[HSE06] FeBaS2O8 [P-3m1, No. 164]: a-axis lattice constant = 5.218 Å, c = 7.443 Å, crystal density = 3.645 g/cm³, mean nearest-neighbour (NN) spacing = 1.640 Å, minimum first-shell coordination distance d_min of Ba = 2.866 Å, longest Ba–neighbour distance in the first coordination sphere = 3.044 Å
[GLLB-SC] tetragonal GaAgS2: CBM effective mass = 0.18 m0
[r2SCAN] MgCaPH [R-3m, No. 166]: elastic constant C33 = 85.87 GPa, elastic constant C44 = 45.25 GPa, VRH Poisson's ratio = 0.200, longitudinal wave velocity of the polycrystalline aggregate = 7.138 km s⁻¹, polycrystalline transverse sound velocity = 4.372 km s⁻¹, elastic Debye temperature θ_D = 542.9 K
[PBEsol+SOC] Lu2Ni3MnGe4 [P-4m2] (remark: doubtful): magnetic moment per atom = 0.17 Bohr magnetons per atom